HSE06 predicts that a complex of a substitutional chlorine impurity at the oxygen site and the oxygen vacancy in monoclinic zirconia (space group #14) (charge 0, spin 1/2, on the O site with 3 Zr at a mean 2.09 Å and the O site with 3 Zr at a mean 2.09 Å, about C1 symmetry, nucleus: Zr with 6 O at 2.03 to 2.32 Å and 1 Cl at 2.47 Å, 4.59 Å from the atom with the most spin) (remark: hardly checked against measurements for such a metal; much of the isotropic part may be the PAW potential's error; the isotropic part is numerically unsure by about 3 MHz; the orbital term is left out, and may be large; the isotropic part lacks core polarization) has a zirconium-91 principal hyperfine coupling (smallest in magnitude) of -4.86 MHz, a zirconium-91 principal hyperfine coupling (intermediate in magnitude) of -5.12 MHz and a zirconium-91 principal hyperfine coupling (largest in magnitude) of -7.05 MHz.